First-principles data

With LAK, we obtain for cubic ZrTi$_{3}$Co$_{4}$Sb$_{4}$ (P$\bar{4}$3m, cubic) (remark: doubtful: it includes the strain energy of another functional's geometry) a ΔE$_{mix}$ vs. F$\bar{4}$3m TiCoSb and F$\bar{4}$3m ZrCoSb of 15.93 meV atom⁻¹.